Computed values

| Formula | Symmetry | Case | Functional | Remark | Result |
|---|---|---|---|---|---|
| amorphous HfO2 with 6.7 OH per nm² | - | reaction Hf(NMe2)4 → HfC8H24N4(H)* (in which the surface's O-H bond parts, with what it took from the surface in brackets; Hf(NMe2)4 = tetrakis(dimethylamido)hafnium) at a full inhibitor layer of butylamine (bound by BuNH2 + OH* → C4H10N* + H2O; 4.2 per nm²), 1.19 nm² cell | optB88-vdW//r2SCAN+rVV10 | not checked against measurements; a product has no bond to the surface, and might desorb; one patch of a glass that a learned potential made | reaction energy before product desorption, relative to the separated reactants -0.09 eV |
| methylated a-SiO₂ (SiOCH model) with 2.8 Si-CH₃ and 1.4 OH per nm² | - | reaction O-[C3H9Si]* + SiH2I2 → O-SiH2I* + [C3H9Si]I at a full inhibitor layer of (dimethylamino)trimethylsilane (bound by SiMe3(NMe2) + H* → SiC3H9* + C2H7N; 0.7 per nm²), 1.45 nm² periodic slab model | HSE06-D3(BJ)//r2SCAN+rVV10 | not checked against measurements; one patch of a glass that a learned potential made; the slab may have a lower form | E_TS relative to the separated reactants 1.63 eV; activation barrier relative to the adsorbed state 2.42 eV; reaction energy before product desorption, relative to the separated reactants -0.57 eV; reaction energy between isolated reactants and isolated products 0.03 eV |
| elementary step Si₃H₈(ads) + Br(ads) → SiH₃SiH₂SiH₂(ads) + HBr(ads) on the Si-terminated (110) surface of Mo₃Si | - | - | r2SCAN+rVV10//rev-vdW-DF2 | the same calculation in rev-vdW-DF2 missed its lab check | transition-state energy relative to the separately adsorbed reactants 1.05 eV |
| fourth transition state in the aqueous oxidation of the Ge-Ge bond of GeF3-GeH3 (a cluster model of germanium) by HO2⁻ | - | 3 further explicit waters, etchant at 1 mol/L, multistep oxidation; at this point: 2 H transfers | B3LYP-D4/C-PCM | - | Ge–Ge distance to the leaving group 2.441 Å; magnitude of the imaginary wavenumber 879 cm-1 |
| InGaZnO₄ | #10 | Li-vacancy pair (LiZn–VO), Ga and Zn ordered in rows, charge 0, spin 1/2, on the O site with 3 In and 1 Zn at a mean 2.12 Å, about Cs symmetry, nucleus: Zn with 4 O at 1.97 to 2.03 Å, 4.85 Å from the atom with the most spin | DD-PBE0 on HSE06 geometries | this charge is never the stable one | ⁶⁷Zn quadrupolar coupling constant C_Q 6.24 MHz; Voronoi spin population of the atom 0.005 electrons |
| clean (110) surface of molybdenum | - | Cl atom (bonded to Ti, and to Mo of the surface; one of 2 alike) of intact adsorbed TiCl4, θ = 0.89 nm⁻² | RPBE ΔSCF on r2SCAN+rVV10 geometries | its lab check passed, but had no case like this; partly dissociated, with a bond stretched by over 18%; at best metastable, as a reacted form is lower | Cl 2p3/2 core-electron binding energy (CEBE) from E_F on a scale anchored to one measured line 198.93 eV |
| coherent, periodic multilayer of rock-salt-type MgO and BeO with layers parallel to (001) | - | alternating layers 2 and 2 cation planes thick, unstressed, P4/nmm structure, pseudocubic setting with a ≤ b | r2SCAN+rVV10 | not checked against measurements; the rock-salt cell is probably only metastable; the structure is a saddle, not a minimum | a-axis lattice constant 4.054 Å; lattice parameter b 4.054 Å; c lattice parameter 3.773 Å; formula unit volume V_fu 15.50 Å³ |
| amorphous 1:1:2 indium-gallium-zinc oxide | - | O atom (bonded to 1 In, 1 Ga and 2 Zn at 1.84 to 2.19 Å), undefected host, quenched structure no. 4 | LAK on r2SCAN geometries | such values missed their lab check; a learned potential made the glass; the sign means little, as η is near 1 | ¹⁷O quadrupole coupling constant (C_Q) 3.90 MHz |